Calculated properties

Co diffusing interstitially in tungsten (W) (No. 223) was studied in optB86b-vdW on r2SCAN geometries (remark: the same calculation in r2SCAN missed its lab check), where its highest saddle-point energy relative to the substitutional solute equals 4.51 eV. Co diffusing interstitially in niobium (Nb) (No. 229) was studied in RPBE on r2SCAN geometries (remark: the same calculation in r2SCAN missed its lab check), where its highest saddle-point energy relative to the substitutional solute equals 2.04 eV. Within PBEsol on r2SCAN geometries, Cu diffusing interstitially in tantalum (Ta) (No. 136) (remark: the same calculation in r2SCAN missed its lab check) is found to have a highest saddle-point energy relative to the substitutional solute of 3.16 eV. Mn diffusing interstitially in titanium (Ti) (No. 194) was studied in PBEsol on r2SCAN geometries (remark: the same calculation in r2SCAN missed its lab check), where its highest saddle-point energy relative to the substitutional solute equals 0.87 eV.